We ran r²SCAN+rVV10 on a vacuum-separated Hf₀.₅Zr₀.₅O₂ (110) slab containing 8 cation planes and constructed from the tetragonal structure (space group P42/nmc) (indexed on a 3.6 × 3.6 × 5.2 Å cell, Hf and Zr in alternate planes, with 2 H2O taken up on each face per 26 Å² cell) (remark: not checked against measurements; the bare film is only metastable; it may have no barrier to the lower form; sensitive to the arrangement of H; only metastable) and found that its ionisation energy minus that of the adsorbate-free film (taken from the bulk valence band edge, mean of both sides) is -1.96 eV.